Simulation summary

| formula | symmetry | case | theory | remark | ΔEf [eV/atom] |
|---|---|---|---|---|---|
| HfSiC₂ | P6₃mc | - | optB86b-vdW | - | -0.07 |
| aluminum selenide Al₆Se₇ | P2₁/m | - | LDA | doubtful: it includes the strain energy of another functional's geometry | -0.67 |
| Cd3ZnSe4 | Cm | - | LDA | - | -0.56 |
| beta-Sn₃N₄ | - | - | r²SCAN | - | 0.21 |
| yttrium manganese carbide YMnC | P4/nmm | - | PET-OMat-S (machine-learned potential) | - | -0.29 |
| CsTaSe3 | P63mc | - | PBE | doubtful: it includes the strain energy of another functional's geometry | -0.99 |
| intermetallic PtCu | P6̄m2 | - | PW91 | - | -0.14 |
| Zn5HgS3Te3 | P3m1 | - | LDA | - | -0.41 |
| TaWS4 | P-6m2 | - | PBE+D3(BJ) | - | -1.04 |
| BiSbS₃ | C2/m | - | rVV10 | doubtful: it includes the strain energy of another functional's geometry | -0.38 |
| Hf₂Si₂Ge₃C | Fmm2 | - | WC | doubtful: it includes the strain energy of another functional's geometry | 0.15 |
| silver vanadium oxide AgVO₂ | P4₁2₁2 | - | PBE+U | - | -1.53 |
| rhenium copper chloride ReCu₂Cl₆ | R3̄ | - | rSCAN | not the ground state; doubtful: it includes the strain energy of another functional's geometry | -0.73 |
| ordered HfS₀.₅Se₁.₅ | P3̄m1 | P3̄m1 configuration, 12% heteroatomic pairs | LDA | doubtful: it includes the strain energy of another functional's geometry | -1.43 |
| AsPS₄ | I4̄ | - | PET-OMAD-S (machine-learned potential) | - | -0.04 |
| indium tantalum carbide InTaC₂ | P6₃mc | - | SCAN | doubtful: it includes the strain energy of another functional's geometry | 0.38 |